Computed values

Compound & Symmetry & Case & Method & Remark & Surface energy [J/m²] \\
\hline
rhombohedral Ta$_2$BP & R$\bar{3}$m & (11$\bar{2}$0) face, 8.3 Å thick & GGA-PBEsol & - & 2.76 \\
trigonal CaCd$_2$P$_2$ & P$\bar{3}$m1 & (11$\bar{2}$0) face, 6.4 Å thick & GGA-PBE & doubtful: it includes the strain energy of another functional's geometry & 0.75 \\
tetragonal Nb$_2$Cr$_2$CN & P4mm & (110) face, 6.4 Å thick & GGA-PBE & doubtful: it includes the strain energy of another functional's geometry & 1.90 \\
orthorhombic NbVO$_5$ & Pmn2$_1$ & (100) face, 7.4 Å thick & r²SCAN & doubtful: it includes the strain energy of another functional's geometry & 0.50 \\